[vdW-DF-cx] hcp nickel [No. 194], spins alternating (11-20) planes (remark: doubtful: it includes the strain energy of another functional's geometry): energy with respect to the ferromagnetically initialized state = 52.65 meV per Ni atom
[SCAN] Na6MnTe4 (sodium manganese telluride) [No. 186], spins ferromagnetic: maximum spin magnetic moment on a single atom = 4.192 μB
[DFT-r2SCAN] KFeNiF5 [Imma]: maximum spin magnetic moment on a single atom = 3.980 μB
[DFT-PBEsol] Pt3Se4S2, sheet: VBM depth below vacuum = 5.9 eV